First-principles data

aluminium antimonate (Pna2_1, no. 33) was studied in HSE06 hybrid DFT, where its computed direct band gap equals 3.96 eV.